1. gaseous SiH(NH2), name: amidohydridosilicon: G0W0@ωB97X-D3(BJ)//ωB97X-D3(BJ) ionisation energy of occupied level 1, counted from the highest, degenerate levels grouped 8.9 eV, ionisation energy of occupied level 2, counted from the highest, degenerate levels grouped 11.1 eV, ionisation energy of occupied level 3, counted from the highest, degenerate levels grouped 13.1 eV, ionisation energy of occupied level 4, counted from the highest, degenerate levels grouped 17.3 eV, ionisation energy of occupied level 5, counted from the highest, degenerate levels grouped 17.5 eV
2. gaseous (SiCl3)2O, name: hexachlorodisiloxane: G0W0@ωB97X-D3(BJ)//ωB97X-D3(BJ) ionisation energy of occupied level 1, counted from the highest, degenerate levels grouped 12.2 eV, ionisation energy of occupied level 2, counted from the highest, degenerate levels grouped 12.3 eV, ionisation energy of occupied level 3, counted from the highest, degenerate levels grouped 12.4 eV, ionisation energy of occupied level 4, counted from the highest, degenerate levels grouped 13.1 eV, ionisation energy of occupied level 5, counted from the highest, degenerate levels grouped 13.3 eV, ionisation energy of occupied level 6, counted from the highest, degenerate levels grouped 13.6 eV